Calculated properties

Crystal	System	Method	Remark	Shortest bond length Pd-Pd [Å]	Longest bond length Pd-Pd [Å]	Bond length Pd-Mo (to the adsorbate) [Å]
clean (111) surface of palladium	surface Pd atom (bonded to 9 Pd, and to Mo of the adsorbate; 0.1 Å above the adsorbate-free surface's top heavy atom) beside intact adsorbed MoO2Cl2, adsorbate coverage of 0.95 per nm²	r2SCAN+rVV10	at best metastable, as a reacted form is lower	2.71	2.90	2.52